At the r²SCAN+rVV10 level, the reaction Cl* + SiMe3* → SiMe3Cl (ligand's removal by a reducing agent's fragment; following SiMe3Cl → SiMe3* + Cl*; the grafted Si is bonded to three Mo of the surface) on clean (110) surface of Mo (1.12 nm² slab cell) shows a R(Si-Cl) in the transition-state geometry, new bond of 2.46 angstrom, a TS bond length r(Si–Mo), shortest of 3 bonds broken in the reaction of 3.54 angstrom, a TS bond length r(Si–Mo), longest of 3 bonds broken in the reaction of 5.27 angstrom, a TS bond length r(Cl–Mo), shortest of 3 bonds broken in the reaction of 2.54 angstrom, a TS bond length r(Cl–Mo), longest of 3 bonds broken in the reaction of 3.49 angstrom and a TS bond length of the shorter of the two C–Mo bonds that are cleaved of 4.22 angstrom. At the LAK on r²SCAN geometries level, an O atom (bonded to 1 In, 1 Ga and 2 Zn; 3.44 Å from the defect) at an O vacancy (charge 0; the missing O was bonded to 3 In and 1 Ga; nearest metals In at 1.8 Å, In at 2.0 Å, In at 2.2 Å, Ga at 2.4 Å and Ga at 3.3 Å) in amorphous InGaZnO4 (remark: such values missed their lab check; a learned potential made the glass) shows a ¹⁷O quadrupole coupling C_Q (eQV_zz/h) of 0.24 MHz. At the harmonic transition-state theory on r²SCAN+rVV10//rev-vdW-DF2 level, the reaction I2* → 2 I* on Al-terminated θ-CuAl2(001) (remark: the same calculation in rev-vdW-DF2 missed its lab check on barriers; the path may rise further; only an estimate, as no saddle converged; a reactant or product has no intact minimum) shows a log10(k_rev/s⁻¹) at 300 °C, per site at unit coverages of -6.0. At the ωB97M-V//ωB97X-D3(BJ) level, the gas-phase addition reaction of WOCl4 with HCl giving W(OH)Cl5 shows an Eckart tunneling correction factor for the highest transition state at 100 °C of 4.3, an Eckart tunneling correction factor for the highest transition state at 200 °C of 2.3, an Eckart tunneling correction factor for the highest transition state at 300 °C of 1.8 and an Eckart tunneling correction factor for the highest transition state at 400 °C of 1.5. According to DFT (r2SCAN), the bcc W(110) / MnP-type PtSi(010) junction (listed from the bottom up, matched at 14:3 surface cells, strained by up to 1.8%, each crystal's close-packed rows turned from the last one's by 6°) (remark: an idealized interface; a lower structure may exist) has an interface interlayer spacing, W below, PtSi above of 2.21 angstrom, an interfacial W-Si bond length (shortest), lower W and upper PtSi of 2.47 angstrom and an interfacial W-Pt bond length (shortest), lower W and upper PtSi of 2.67 angstrom. According to r²SCAN on r²SCAN+rVV10 geometries, the reaction Si-Si + H2 → Si-H + H-Si of one molecule with one Si-Si bond in hydrogenated amorphous silicon carbide (SiC:H) with 42% H (modelled as Si40C44H60) (at one 2.4 Å bond picked as typical, with the attacked Si bonded to 3 C and 1 Si, and the leaving Si to 1 H, 1 C and 2 Si at angles of 106°, 107° and 115° to the bond) (remark: not checked against measurements; the glass is a bond-switching model) has an E(pre-reaction complex) − E(empty glass) − E(free molecule) of 0.00 eV. At the RPBE level, Rh (fcc) sigma-9 (221)[1-10] symmetric tilt boundary containing Ti (0.87 nm² per solute atom) (remark: the same calculation in r2SCAN missed its lab check) shows a minimum segregation energy over all sites, relative to a substitutional site in bulk Rh (negative if bound) of -0.16 eV. According to LC-ωPBE-D3(BJ)/SMD//B3LYP-D4, the aqueous oxidation of the Si-Si bond of SiH2-SiH2 in the ring SiH2(SiH2)4 (a cluster model of amorphous silicon) by HO2⁻ (extra explicit H2O: 3, etchant: 1 mol/L, path: alternative to lowest found, mechanism: multistep oxidation) (remark: this method missed its lab check) has an activation free energy at 25 °C (largest rise from the reactants or any earlier minimum) of 79.9 kJ mol⁻¹. According to DFT (r2SCAN), the P21/c monoclinic phase of HfO2 with Zn dopants at 9.38% of cation sites and charge-neutralizing O vacancies at 4.69% of sites (σ = 0, single SQS configuration, Hf29Zn3O61) (remark: not checked against measurements) has a shortest pseudocubic lattice parameter of 5.128 angstrom, an intermediate axis length of the pseudocubic unit cell of 5.135 angstrom and a longest pseudocubic lattice constant of 5.291 angstrom. At the PBEsol on r²SCAN+rVV10 geometries level, a slab model of the orthorhombic Pca21 ZrO2 (111) surface (free-standing, 5 cation layers) (c as the polar axis, uptake of 1 HF per surface in a 46 Å² cell) (remark: not checked against measurements) shows a total energy of the corresponding bulk phase relative to the bulk m-phase (P21/c) of 52.3 meV per cation. According to scalar-relativistic PBE0, a neutral Be atom interacting with a neutral La atom in vacuum (lowest state found, referenced to the free atoms) (remark: not checked against measurements) has an interatomic potential at 0.125 Å of 10278.5 eV, an interatomic potential at 0.15 Å of 7496.0 eV, an interatomic potential at 0.2 Å of 4363.0 eV, an interatomic potential at 0.25 Å of 2714.5 eV, an interatomic potential at 0.3 Å of 1789.0 eV and an interatomic potential at 0.35 Å of 1243.8 eV. According to HSE06-D3(BJ)//r²SCAN+rVV10 with a ωB97M-V cluster correction, the etch step (*O)2SiF2 + HBr(g) → (*O)SiBrF2 + *OH (HBr breaking the Si-O back bond) on OH-terminated α-quartz SiO2(0001) (geminal silanols, 9.7 OH/nm²) (periodic slab with a lateral area of 1.44 nm²) (remark: r2SCAN+rVV10 missed its lab check on barriers) has an activation energy E_a with respect to the adsorbed reactant state of 1.81 eV, a transition state energy E_TS referenced to the free reactants of 1.30 eV and an energy barrier for the reverse reaction of 0.57 eV. According to r²SCAN+rVV10, MoCl5 adsorbed on a full inhibitor layer of (dimethylamino)trimethylsilane (bound by SiMe3(NMe2) → SiC4H12N* + CH3*; 0.9 per nm²) on bare amorphous Al2O3 (1.11 nm² cell) (remark: not checked against measurements; includes a rearrangement of the surface; one patch of a glass that a learned potential made) has a molecular adsorption energy (negative if bound) of -1.39 eV. According to DFT (r2SCAN), H at an interstitial site in W (space group Pm-3n, No. 223) (most favorable position, H 4-fold coordinated by W, with respect to H in gaseous H2) has an energy of solution ΔE_sol (ZPE not included) of 0.53 eV and a dissolution energy including zero-point vibrational energy of 0.63 eV. According to B3LYP-D4/C-PCM, TS2 of the aqueous In(OH)2(H2O)-PH2 + H2O reaction (In–P cleavage, cluster model of InP) (2 further explicit waters, in pure water, hydrolysis; at this point: In-P breaks) has a r(In–P_leaving) of 3.602 angstrom and a magnitude of the unstable-mode frequency of 57 1/cm. At the hybrid DFT (HSE06) level, P on the Mg site in rutile F2Mg shows a nearest-neighbour P–F distance, charge state -1 of 2.05 angstrom, a displacement of P from the lattice site in charge state -1 of 0.03 angstrom, a nearest-neighbour P–F distance, charge state -2 of 1.67 angstrom, a displacement of P from the lattice site in charge state -2 of 1.24 angstrom, a nearest-neighbour P–F distance, charge state -3 of 1.79 angstrom and a displacement of P from the lattice site in charge state -3 of 1.34 angstrom. At the DFT (r2SCAN) level, cleavage fracture on (100) planes in Si (space group Fd-3m, No. 227) (cleaved between atomic layers spaced 1.36 Å apart) shows a dangling-bond density of the as-cut surface of 13.5 per nm² and a constrained (uniaxial-strain) modulus M normal to the plane of 169 GPa. According to a collision-limit estimate on r²SCAN-D4//PBE0-D3(BJ), the gas-phase reaction SiCpCl3 → SiCl3 + Cp (remark: not checked against measurements) has an upper-limit estimate of log10(k_∞ / s⁻¹) at T = 200 °C of -11.5, an upper-limit estimate of log10(k_∞ / s⁻¹) at T = 300 °C of -6.0 and an upper-limit estimate of log10(k_∞ / s⁻¹) at T = 400 °C of -2.1. According to hybrid DFT (HSE06), Zn on the Ga site in monoclinic Ga2O3 (tetrahedrally coordinated Ga site, charge state -1) has an on-site force constant of Zn along the softest direction of 10.9 eV/Å², an intermediate principal on-site spring constant k_mid of zinc of 14.2 eV/Å² and an on-site force constant of Zn along the stiffest direction of 16.0 eV/Å². According to ωB97M-V//ωB97X-D3(BJ), the gas-phase dissociation Ru(PhEt)(cod)⁺ → Ru(cod)⁺ + PhEt (PhEt: ethylbenzene, cod: 1,5-cyclooctadiene) (remark: not checked against measurements) has a ΔE of dissociation at 0 K of 2.74 eV. According to r²SCAN+rVV10, Cl on S's site beside a vacancy of S across the layer in free-standing monolayer 2H-MoS2 has a preferred charge state when the Fermi level lies at the middle of the band gap of 0.00 e. According to HSE06 on r²SCAN geometries, vacancy-mediated Ag diffusion in niobium nitride Nb2N (space group P-31m, No. 162) (replacing niobium, with a niobium-site vacancy as its partner) (remark: not checked against measurements; a hybrid on so coarse a k-mesh is unreliable in a metal; activation energies built on it missed their lab check) has a migration energy in the (001) plane of 3.49 eV. At the B2GP-PLYP-D3(BJ)//ωB97X-D3(BJ) level, gaseous Ta(OH)4 (name: tetrahydroxotantalum) (remark: not checked against measurements) shows an ionization energy without geometry relaxation of 6.76 eV, an adiabatic ionisation potential (AIP) of 5.09 eV, an EA_adiab of 0.75 eV and an anion vertical detachment energy of 1.35 eV. At the HSE06 + Boltzmann transport with a constant mean free path level, the lanthanum ruthenium arsenide LaRu2As2 (space group I4/mmm, No. 139) (crystal structure from r2SCAN) (remark: not checked against measurements) shows a three-axis-averaged transverse orbital Δρ/ρ(0) at Bℓ = 100 T nm (ℓ the mean free path) of 0.51 %, a three-axis-averaged transverse orbital Δρ/ρ(0) at Bℓ = 1000 T nm (ℓ the mean free path) of 19 %, a longitudinal orbital MR (three-axis average, field × mean free path = 100 T nm) of 0.24 % and a longitudinal orbital MR (three-axis average, field × mean free path = 1000 T nm) of 12 %.